gaseous Ni(PF3)4⁻, doublet, anion of: tetrakis(trifluorophosphine)nickel / ωB97X-D3(BJ) / smallest nickel–phosphorus internuclear separation (central atom to ligand): 2.048 Å / longest centre–ligand distance r<sub>max</sub>(Ni–P): 2.248 Å / P-Ni-P bond angle (min.): 103 degrees / largest P–Ni–P bond angle: 114 degrees